First-principles data

r²SCAN+rVV10 predicts that a PdFeTe2(10-10) slab (space group P-3m1) (10.3 Å thick film) has a magnetic moment of 0.79 μB/atom.

r2SCAN meta-GGA predicts that P substituting for Ni in Ni2SiO4 (space group Fd-3m) (1 in 8) has a M_tot per cell of 13 μ_B and a largest atomic spin magnetic moment of 1.699 μ_B.

DFT (PBEsol) gives ordered K1.5Na1.5Bi (space group Cm) a unit-cell edge length a of 9.726 Å, a cell length b of 5.624 Å, a cell parameter along the c axis of 10.75 Å, a theoretical density of 3.413 g/cm³, an average nearest-neighbor distance ⟨dNN⟩ of 3.375 Å and a mean interatomic distance between bismuth and its 11 nearest neighbouring atoms of 3.558 Å.

DFT (PBEsol) predicts that an Al dopant on a Si site (Al(Si)) in Hg4SiSe6 (space group Cc) (1 of 4 replaced) has an energy of substitution of 0.19 eV.

DFT (PBEsol) gives NaCl-type DySe a mean density of states in a window of roughly ±0.2 eV centred on EF of 3.364 states/eV per atom, an average vF of 0.739 10⁵ m/s, a DOS spin polarization near EF of -91.51 % and a largest atomic spin magnetic moment of 4.466 μ_B.

r2SCAN meta-GGA gives a FeCo3Ge(001) slab (space group Cmcm) (4.0 Å thick film) a mean density of states in a window of roughly ±0.2 eV centred on EF of 0.663 states/eV per atom and a largest atomic spin magnetic moment of 3.163 μ_B.

HISS+SOC predicts that MgAuZn2 (space group I4/mmm) has a calculated band gap of 0.00 eV.

r2SCAN meta-GGA gives a pyroxene SrCoGe2O6(001) slab (5.3 Å thick film) a surface formation energy of 1.09 J/m².